Simulation summary

Q: What does PET-OMat-S (machine-learned potential) give for MnLaSbO$_{6}$ in P312, no. 149 ((0001) biaxial strain, ε$_{∥}$ = +2%, ε$_{⊥}$ = 0)?
A: The elastic strain energy is 11.49 meV per atom and the mean in-plane stress (negative in compression) is 6.458 GPa.